Calculated properties

| formula | space group | case | method | remark | result |
|---|---|---|---|---|---|
| (0001) surface of LaF3 | - | reaction La(OH)3* → La vacancy + La(OH)3(g) at a top La atom (originally bonded to 9 F), 1.33 nm² cell | RPBE//r2SCAN+rVV10 | not checked against measurements | desorption energy of the etch product 3.14 eV |
| hydrogen-terminated Ge(001)-2×1 surface | - | reaction Si3H8(g) + H* → Si2H5* + SiH4(g) (exchange with a surface group; the molecule's Si atom gives one of its own H atoms to the leaving group, and takes the surface's) at a surface Ge atom, 2.56 nm² cell | r2SCAN+rVV10 | not checked against measurements | adsorption energy before reaction (negative if bound) -0.45 eV; reaction energy (from the separated reactants to the separated products) -0.52 eV; reaction energy (from the separated reactants to the adsorbed products, before desorption) -0.69 eV; desorption energy of the gaseous product 0.18 eV |
| sliding vdW homobilayer of GaS (0° twist, initial stacking AbbA BccB, final stacking AbbA CaaC) | - | sites lettered from the bottom, anions in capitals | rev-vdW-DF2 | not checked against measurements | peak interlayer shear stress 288 MPa |
| non-crystalline In–Ga–Zn oxide with [In]:[Ga]:[Zn] = 5:1:3 | - | In atom (neighbours O at 2.07, 2.12, 2.15 and 2.23 Å; nearest metal Ga at 2.98 Å; 2.04 Å from the defect) with the most spin in its sphere at an O vacancy with one H 2.3 Å away (charge 0; as H on metal; the missing O was bonded to 3 In and 1 Zn; the metals nearest to the vacant site are In at 1.9 Å, In at 2.0 Å, In at 2.7 Å, Zn at 2.7 Å and In at 3.4 Å) | HSE06 on r2SCAN geometries | a learned potential made the glass; the structure isn't a minimum in HSE06; this form is never the stable one in HSE06 | net s spin on the atom (in its PAW sphere) 0.057 electrons; net p spin on the atom (in its PAW sphere) 0.058 electrons; net d spin on the atom (in its PAW sphere) 0.010 electrons |
| a-Ga-Zn-O (cation ratio Ga:Zn = 5:1) | - | O atom (bonded to 3 Ga; 3.92 Å from the defect) at an O vacancy holding two H (charge 0; as two H on metals; the missing O was bonded to 3 Ga; nearest metals Ga at 1.9 Å, Ga at 2.1 Å, Ga at 2.6 Å, Ga at 3.0 Å and Ga at 3.4 Å) | HSE06 on r2SCAN geometries | such values missed their lab check; a learned potential made the glass | quadrupole coupling C_Q of ¹⁷O 5.77 MHz |
| NH/TiN(111) (1 ML, bulk-continuation N sites) | - | S atom (in F4S, which has no bond to the surface; bonded to 4 F) of reacted SF6 (split into F4S (with no bond to the surface) and 2 × F (on Ti)), coverage 1.08 per nm² | PBEsol ΔSCF on r2SCAN+rVV10 geometries | its lab check passed, but had no case like this; an idealized termination; other products may be lower; a charge-transfer final state, so the main line may lie higher | core-level S 2p3/2 binding energy (from the Fermi level, calibrated to one measured line) 168.19 eV |
| gaseous B(SiCl3)Cl2 | - | name: dichloro(trichlorosilyl)borane | binary-encounter-Bethe (BEB) theory on G0W0 levels//ωB97X-D3(BJ) | not checked against measurements | total electron-impact ionization cross section at 100 eV 20.0 Å²; total electron-impact ionization cross section at 200 eV 15.3 Å²; total electron-impact ionization cross section at 500 eV 8.72 Å²; total electron-impact ionization cross section at 1000 eV 5.21 Å² |
| ZrO2 + 6.25 at.% Lu (cation basis), orthorhombic Pbca, antipolar, with 1.56% of O sites empty to balance the dopant charge | - | clamped to the polar phase's (111) plane at -2% biaxial strain, in its own lowest orientation, one quasi-random Zr30Lu2O63 cell | DFT-PBEsol | not checked against measurements | energy relative to the polar Pca21 film -9.3 meV per formula unit |
| the reaction H2O* → OH* + H* on Al/Rh-terminated RhAl(110) precovered with 3.0 AlCl per nm² | - | 1.01 nm² cell | rev-vdW-DF2 | this method missed its lab check on clean surfaces' barriers; the search may have missed a lower arrangement of the layer | activation barrier from the adsorbed reactant 0.68 eV; reverse activation barrier from the separately adsorbed products 1.05 eV; energy of the transition state less that on the clean surface, both relative to the gas 0.00 eV |
| monoclinic HfO2 | - | nearest-neighbor Lu_Hf–Ti_Hf pair, charge +2, spin 3/2, about C1 symmetry, nucleus: O with 1 Ti at 2.12 Å and 2 Hf at 2.24 to 2.29 Å, with the most spin | DD-PBE0 on HSE06 geometries | - | isotropic ¹⁷O hyperfine coupling a -15.2 MHz; axial ¹⁷O hyperfine coupling b (A∥ = a + 2b) -40.9 MHz; quadrupole coupling eQVzz/h of ¹⁷O -13.6 MHz; net spin on the atom (in its Voronoi cell) 0.827 electrons |
| a-Ga-Zn-O (cation ratio Ga:Zn = 1:1) | - | O atom (bonded to 2 Ga and 2 Zn; 3.00 Å from the defect) at an O vacancy holding one H (charge +1; as H on metal; the missing O was bonded to 1 Ga and 2 Zn; nearest metals Zn at 2.0 Å, Ga at 2.1 Å, Zn at 2.3 Å, Ga at 2.9 Å and Ga at 3.2 Å) | DFT-r2SCAN | not checked against measurements; a learned potential made the glass; without the cell's charged background, about 0.2 eV higher per unit of positive charge; with the core hole its sign may differ | initial-state O 1s binding-energy shift (relative to its element's mean in the defect-free film) 0.62 eV; initial-state O 1s binding-energy shift (relative to the same atom without the defect) 0.07 eV |
| corundum (Al2O3) | - | nearest-neighbor Hf_Al–H_i pair, net spin 0 μB at charge 0 and 1 μB at charge -1 | DD-r2SCAN | from an extrapolated curve; such barriers missed their lab check, and real ones can be far lower | classical capture barrier from the configuration-coordinate curves (electron capture at charge 0) 0.03 eV |
| wet-etch step in which aqueous NH2O⁻ cleaves GeH3-H at the Ge-H bond | - | 3 further explicit waters, etchant at 1 mol/L, direct path with no adduct | ωB97M-V/C-PCM//B3LYP-D4 | this method missed its lab check; the change with temperature is unreliable; a lower path may exist; ωB97M-V's barriers for Ge and SiGe are far above those from measured etch rates | log10 of the Eyring rate per bond in s⁻¹ (80 °C, 1 mol/L of etchant) -6.1 |
| wurtzite ZnO | P63mc | Ir on Zn's site, charge 0, spin 3/2, about C3v symmetry, nucleus: Zn with 4 O at 1.96 to 1.98 Å, 3.26 Å from the atom with the most spin, mean of 6 alike | DD-PBE0 on HSE06 geometries | - | quadrupole coupling eQVzz/h of ⁶⁷Zn -3.22 MHz; net spin on the atom (in its Voronoi cell) 0.008 electrons |
| amorphous In-Ga-Zn oxide (In:Ga:Zn = 3:2:1) | - | H atom (of a hydroxyl; nearest O at 1.054 and 1.40 Å; its O has Ga at 1.86 Å (which has 5 O), Ga at 2.02 Å (5 O)) at an O vacancy with two H 2.1 and 4.1 Å away (charge +2; as one H on metal and a hydroxyl; the missing O was bonded to 1 In and 2 Ga; the metals nearest to the vacant site are Ga at 2.4 Å, In at 2.5 Å, Ga at 2.6 Å, In at 3.2 Å and In at 3.3 Å) | HSE06 on r2SCAN geometries | such values missed their lab check, which had only other elements; a learned potential made the glass | quadrupole coupling C_Q of ²H 0.096 MHz; field-gradient asymmetry η 0.13 |
| HF2⁻-mediated Si–O bond scission in the SiO2 model cluster Si(OH)2F-OSiH3 in water | - | 4 further explicit waters, etchant at 1 mol/L, an alternative to the lowest path found, associative path | PBE0-D3(BJ)/SMD//B3LYP-D4 | this method missed its lab check | Gibbs energy barrier at 25 °C (largest rise from the reactants or any minimum reached first) 40.1 kJ/mol |
| gaseous AsCl2(hmds) | - | name: (bis(trimethylsilyl)amino)dichloroarsine | ωB97M-V//ωB97X-D3(BJ) | - | As 4p share of the extra electron's orbital in the relaxed anion 76 %; Cl 3p share of the extra electron's orbital in the relaxed anion 14 %; N 2p share of the extra electron's orbital in the relaxed anion 5 %; root-mean-square radius of the extra electron's orbital in the relaxed anion 1.9 Å |
| Y,Gd-codoped polar orthorhombic (Pca2_1) ZrO2 with Y on 3.12% and Gd on 3.12% of the cation sites and compensating vacancies on 1.56% of the O sites | - | stress-free, one quasi-random Zr30YGdO63 cell, lowest unconstrained path found for polarization reversal in 32 formula units | HSE06 on r2SCAN+rVV10 geometries | not checked against measurements | switching barrier 27.9 meV per formula unit |
| Nb2N | #162 | Au solute, rich limits set by the pure elements or spontaneous vacancies, ignoring other compounds | DFT-r2SCAN | this method missed its lab check | equilibrium activation energy of diffusion by Nb vacancies, from its most stable site (Nb-rich) 5.84 eV; equilibrium activation energy of diffusion by Nb vacancies, from its most stable site (N-rich) 4.26 eV |
| low-density amorphous InGaZnO4 (4.75 g/cm³) | - | Zn atom (bonded to 3 O and 1 H; to 4 O without the defect; 1.95 Å from the defect) at an O vacancy holding two H (charge 0; as two H on metals; the missing O was bonded to 2 In, 1 Ga and 1 Zn; nearest metals In at 2.0 Å, Ga at 2.3 Å, Zn at 2.6 Å, In at 2.6 Å and Zn at 3.5 Å) | HSE06 on r2SCAN geometries | such values missed their lab check; a learned potential made the glass; includes a lasting rearrangement of the glass | quadrupole coupling C_Q of ⁶⁷Zn 34.4 MHz |
| gas-phase dissociative ionization e⁻ + BMe3(NHMe2) → BMe2(NHMe2)⁺ + CH3 + 2 e⁻ | - | - | ωB97M-V//ωB97X-D3(BJ) | not checked against measurements | thermochemical threshold energy at 0 K 8.30 eV |
| oxidation of the Si–Ge bond in SiH(GeH3)(OH)-GeH3 (a cluster model of SiGe) by aqueous H2O2 in the presence of NH3 | - | 3 further explicit waters, etchant at 1 mol/L, its parts already together, multistep oxidation | ωB97M-V/SMD//B3LYP-D4 | this method missed its lab check | electronic energy of the reactant complex relative to the separated reactants -44.6 kJ/mol; electronic energy of the first transition state relative to the separated reactants (Si-O forms and H transfer) -15.7 kJ/mol; electronic energy of the intermediate relative to the separated reactants (adduct) -40.1 kJ/mol; electronic energy of the second transition state relative to the separated reactants (Ge-O forms, Si-Ge breaks, O-O breaks and H transfer) -19.7 kJ/mol; electronic energy of the product complex relative to the separated reactants -500.0 kJ/mol |
| silicon vacancy near the interface of SiO2 with the (001) surface of relaxed Si0.25Ge0.75 | - | 2.4 Å into the Si0.25Ge0.75 from interface 1, at a site bonded to 2 Ge + 2 Si, Fermi level at the VBM of Si0.25Ge0.75, against Si | DFT-r2SCAN | one site in one model; includes a wider rearrangement of the stack; not converged with the cell's size; not checked against measurements | formation energy (charge -2) 3.37 eV |
| Ru(0001)-(1×1)-H with H in all fcc hollows | - | surface Ru atom (bonded to H and 12 Ru; 2.1 Å below the adsorbate-free surface's top heavy atom; one of 3 alike) beside intact adsorbed SiH3(NEt2), coverage 0.99 per nm² | r2SCAN on r2SCAN+rVV10 geometries | - | Bader charge of Ru (ground state) 0.04 e; Bader charge of Ru (with the core hole, counting its charge) -0.26 e |
| non-crystalline In–Ga–Zn oxide with [In]:[Ga]:[Zn] = 1:4:1 | - | O atom (bonded to 1 In and 2 Ga; 3.39 Å from the defect) at interstitial H (charge -1; as a hydroxyl; nearest metals Ga at 2.4 Å, Ga at 2.6 Å, Zn at 2.7 Å, Ga at 2.8 Å and In at 3.0 Å) | HSE06 on r2SCAN geometries | such values missed their lab check; a learned potential made the glass; it may ionize in a larger cell; metals trap two of the electrons, and in HSE06 such forms are almost never as stable as charge +1 | quadrupole coupling C_Q of ¹⁷O 5.84 MHz |
| the aqueous cleavage of the Si-O bond of Si(OSiH3)2(OH)-OH (a cluster model of SiO2) by F⁻ with NH4⁺ | - | 3 further explicit waters, etchant at 1 mol/L, its parts already together, associative path | LC-ωPBE-D3(BJ)/SMD//B3LYP-D4 | this method missed its lab check | Gibbs energy of the third transition state relative to the separated reactants (Si-O breaks and H transfer, 25 °C) 67.9 kJ/mol; Gibbs energy of the product complex relative to the separated reactants (25 °C) 24.9 kJ/mol |
| zircon (ZrSiO4) | - | nearest-neighbor F_O–v_Zr pair, charge 0, spin 1/2, about C1 symmetry, nucleus: O with 1 Si at 1.63 Å and 2 Zr at 2.13 to 2.29 Å, 2.84 Å from the atom with the most spin | r2SCAN on HSE06 geometries | this charge is never the stable one; the sign means little, as η is near 1 | quadrupole coupling eQVzz/h of ¹⁷O 2.68 MHz |
| amorphous In2O3 | - | O atom (bonded to 4 In; 3.58 Å from the defect) at an O vacancy (charge 0; the missing O was bonded to 4 In; nearest metals In at 1.8 Å, In at 1.9 Å, In at 2.2 Å, In at 2.9 Å and In at 3.5 Å) | DFT-r2SCAN | not checked against measurements; a learned potential made the glass; it may ionize in a larger cell; with the core hole its sign may differ | initial-state O 1s binding-energy shift (relative to its element's mean in the defect-free film) -0.10 eV; initial-state O 1s binding-energy shift (relative to the same atom without the defect) 0.04 eV |
| CoSi2 | - | open [11-2] step on the (111) surface, fluorite structure, unreconstructed, terrace ending in a whole Si-Co-Si layer, one layer high, from the vicinal (597) surface with terraces 13.2 Å wide, third lowest-energy edge termination in PBEsol at midway chemical potentials, whose least coordinated atom is Co with 4 neighbours, with 1 fewer Si atom per period than the crystal and its terraces would have | r2SCAN+rVV10 on rescaled PBEsol geometries | such dipoles came out smaller than the few measured ones | step dipole moment per period (positive if it lowers the work function) 0.861 D |
| gaseous SeCl(NEt2) | - | name: chloro(diethylamido)selenium | ωB97M-V//ωB97X-D3(BJ) | - | Cl 3p share of the extra electron's orbital in the fragmented anion 96 %; root-mean-square radius of the extra electron's orbital in the fragmented anion 1.4 Å |
| GaN | - | nearest-neighbor As_N–B_Ga pair, charge +1, Cs symmetry, local vibrational mode: the 7th highest of 7, in a phonon gap | DFT-r2SCAN | - | share of the mode's kinetic energy (on an N 1.58 Å from the defect's B, the higher in share of 2 such) 0.27; share of the mode's kinetic energy (on the defect's B) 0.22; share of the mode's kinetic energy (on an N 1.58 Å from the defect's B, the lower in share of 2 such) 0.13; share of the mode's kinetic energy (on an N 1.57 Å from the defect's B) 0.12; share of the mode's kinetic energy (on an As 2.18 Å from the defect's B) 0.02; angle of the motion from the c axis (for the defect's B) 36 degrees |
| ZrHfO4 | #7 | La_Zr, net spin 1 μB at charge 0 and 0 μB at charge -1 | DD-r2SCAN + one-dimensional multiphonon theory with HSE06 coupling | the same atoms are lower as another defect; the host also self-traps holes; from an extrapolated curve; near or past the s-wave limit, so it only shows fast capture; such values missed their lab check badly, and real capture can be far faster | direct multiphonon capture cross-section at 300 K (hole capture at charge -1) 2.2e-13 cm² |